## Na6OTe2 [P-3m1]
r2SCAN results
calculated minimum direct band gap: 2.060 eV

## cubic NiZrF$_{6}$ [#225]
PBE0-1/3 results
largest local magnetic moment (spin contribution): 1.840 Bohr magnetons

## monoclinic Al$_{3}$GaO$_{4}$ [#5]
PBEsol results
directionally averaged hole effective mass (harmonic mean): 1.060 m_0
shear modulus (VRH average): 55.43 GPa
polycrystalline Young's modulus (Hill): 140.3 GPa
ω$_{max}$(Γ) of the simulation cell: 702.6 1/cm
energy relative to the composition-weighted average of GaO and AlO in their Immm forms: -27.96 meV atom⁻¹
ν (Hill average): 0.265

## cubic Ba$_{2}$ZrNbO$_{6}$ [#225], at 4 GPa
PBEsol results
V/N: 14 Å³/atom

## YNi2Al3 [P6/mmm], on the lattice of YPd2Al3
MACE-MPA-0 (machine-learned potential) results
wavenumber of the lowest-lying optical phonon at the Brillouin zone centre (negative if imaginary): 89.25 1/cm

## orthorhombic BaAgAsO$_{4}$ [#63]
r2SCANh results
calculated minimum direct band gap: 3.708 eV

## BaSrPt2Ni2 [Imm2]
HISS+SOC results
density of states N(E) averaged over approximately E$_{F}$ ± 0.4 eV: 0.338 states/eV per atom
energy relative to the composition-weighted average of SrPtNi and BaPtNi in their Imma forms: 14.91 meV atom⁻¹

## cubic Mg$_{2}$SiSe$_{4}$ [#227], at 1.5 GPa
PBEsol results
remark: without LO-TO splitting
top zone-centre optical mode: 399 1/cm

## monoclinic Ba$_{2}$CN$_{2}$BrCl [#8]
SevenNet-0+D3(BJ) (machine-learned potential) results
transverse sound velocity v$_{t}$ of the polycrystalline aggregate: 1.481 km s⁻¹
θ$_{D}$^el: 168.4 K

## monoclinic Cs$_{4}$AuHCl$_{2}$ [#10]
PBEsol results
remark: without LO-TO splitting
top zone-centre optical mode: 417 1/cm

## villiaumite (sodium fluoride)
GW (G₀W₀@PBE) results
calculated E$_{g}$: 10.6 eV
measured: band gap = 11.5 eV (approximate value)

## orthorhombic Na$_{2}$AgP [#63]
r2SCAN results
remark: without LO-TO splitting
top zone-centre optical mode: 317 1/cm

## hexagonal MoRu$_{5}$ [#189]
OFR2 results
V/N: 14 Å³/atom

## monoclinic Mg$_{2}$La$_{2}$Ag$_{2}$SiGe$_{3}$ [#5]
r2SCAN results
ρ$_{calc}$: 6.167 g/cm^3
mean NN distance: 2.702 Å
cell parameter a: 6.123 Å
lattice parameter b: 11.31 Å
unit-cell parameter c: 6.127 Å
β angle of the conventional unit cell: 90.21 °

## triclinic Sr$_{4}$ZrPb$_{3}$O$_{12}$ [#2], +1.6% biaxial strain in the (010) plane
r2SCAN results
wavenumber of the lowest-lying optical phonon at the Brillouin zone centre (negative if imaginary): 71.69 1/cm
ε$_{∞}$ (isotropic average): 5.157
zero-frequency electronic refractive index (directional average): 2.271

## D019 Ti$_{3}$In [#194]
HSE06 results
ΔE$_{f}$: -0.1 eV/atom

## monoclinic Zn$_{4}$SSe$_{3}$ [#8], -1.5% biaxial strain in the (001) plane, other dimensions held
HSE06 results
calculated E$_{g}$: 2.7 eV

## TaTi5C3N3 [P4mm]
MS-B86bl results
ΔE$_{f}$: -1.2 eV/atom

## CuIn4AlTe8 [P-42m]
PBEsol results
remark: without LO-TO splitting
top zone-centre optical mode: 309 1/cm

## trigonal InAuZrCl$_{6}$ [#156]
r2SCAN results
ΔE$_{f}$: -1.4 eV/atom

## ZrMnAu4 [C2/m]
SevenNet-l3i5 (machine-learned potential) results
remark: without LO-TO splitting
top zone-centre optical mode: 179 1/cm

## hexagonal Ru$_{6}$GeSi$_{2}$ [#189], on the lattice of Pd6GeSi2
HISS results
remark: doubtful: the cell isn't fully relaxed
net magnetization: 0.5 μ_B/atom

## Pd3Ga2B [Pmm2]
PET-OMat-S (machine-learned potential) results
ΔE$_{f}$: -0.3 eV/atom

## AgSc2AsSe2 [I-4m2]
PET-OMat-S (machine-learned potential) results
ΔE$_{f}$: -0.9 eV/atom